4H-silicon carbide, substitutional Mg impurity at the Si site, 4H polytype, charge +1, spin 3/2, on the quasi-cubic site of Si, about C3v symmetry, nucleus: C with 4 Si at 1.88 to 1.90 Å, 2.91 Å from the atom with the most spin, mean of 6 alike
functional: HSE06 hybrid DFT
principal ¹³C hyperfine coupling constant of smallest magnitude: 1.06 MHz
middle principal component of the carbon-13 HFC tensor (ordered by magnitude): 1.25 MHz
largest-magnitude principal value of the ¹³C hyperfine tensor: 8.15 MHz
core spin-polarisation contribution to the ¹³C Fermi contact term: -2.70 MHz